Simulation summary

Task: estimate the r²SCAN+rVV10 result for monoclinic Y2SiO5(11-1) on top of monoclinic Al2Ge2O7(100).
Answer: work of separation per unit area 1.35 J/m², closest atomic contact across the interface 1.73 Å and interfacial dipole -1.84 eV

Task: estimate the HSE06 + SOC result for the interface of In0.1875Al0.8125As with In0.4375Ga0.5625As0.8125P0.1875 on a (001) GaAs substrate.
Answer: conduction band lineup (In0.4375Ga0.5625As0.8125P0.1875 measured from In0.1875Al0.8125As) -0.429 eV, valence band lineup (In0.1875Al0.8125As measured from In0.4375Ga0.5625As0.8125P0.1875) -0.434 eV, calculated energy gap of In0.1875Al0.8125As 1.848 eV and calculated energy gap of In0.4375Ga0.5625As0.8125P0.1875 0.985 eV

Q: What does r2SCAN meta-GGA give for YSi on a Si(110) substrate, with Se segregated at the interface?
A: The interface energy is 0.52 J/m².

Task: estimate the r²SCAN+rVV10 with HSE06 band edges result for Fm-3m Co2FeAl(110) on F-43m GaN(110) (remark: this method failed a lab check: a barrier's change between two metals on one substrate).
Answer: n-type barrier height 0.94 eV and p-type barrier height 2.06 eV

Q: What does r²SCAN with HSE06 band edges give for a Ru3Sb electrode on a-Al2O3 (remark: a learned potential made the glass; doubtful)?
A: The p-type barrier height is 3.771 eV.

Task: estimate the r²SCAN with hybrid band edges result for the a-Hf0.7Mg0.3O1.24N0.31/SiGe interface (remark: a learned potential made the glass; this method failed its lab check).
Answer: ΔEc (Hf0.7Mg0.3O1.24N0.31 relative to SiGe) 1.957 eV and ΔEv (barrier for holes) 1.932 eV

Task: estimate the r²SCAN+rVV10 result for tetragonal Ba2ZrS4(001) on top of rhombohedral Al2O3(01-12).
Answer: work of separation per unit area 1.10 J/m², closest atomic contact across the interface 2.48 Å and interfacial dipole -1.14 eV

Task: estimate the r²SCAN+rVV10 with HSE06 band edges result for Rh(001) on SiO2(0001) (quartz structure).
Answer: n-type barrier height 2.87 eV

Task: estimate the dielectric-dependent PBE0 result for the a-Ti0.7Ba0.3O1.7/4H-SiC interface (remark: a learned potential made the glass).
Answer: calculated energy gap of the insulator 5.392 eV

Q: What does r²SCAN with HSE06 band edges give for LaC2 on an AlGaN2(0001) substrate (remark: this method failed its lab check)?
A: The n-type barrier height is 0.93 eV and the p-type barrier height is 3.25 eV.

Q: What does r²SCAN+rVV10 give for Pt(001) in contact with CuAl2-structured Ni2B(101)?
A: The interface separation energy is 4.32 J/m², the adhesion work (no more than twice the surface energy of the metal) is 4.32 J/m², the θc is 43 degrees and the interfacial spacing d is 1.15 Å.

Q: What does HSE06 hybrid DFT give for S_Ge or S_Si at the Si0.5Ge0.5/Ge(001) heterointerface (1.55×10¹⁴ per cm²) (remark: the alloy is an ordered stand-in)?
A: The segregation energy from bulk Ge is -0.24 eV, the bulk-to-interface segregation energy ΔE_seg (Si0.5Ge0.5 bulk reference) is 0.03 eV and the transfer energy from bulk Ge to bulk Si0.5Ge0.5 is -0.27 eV.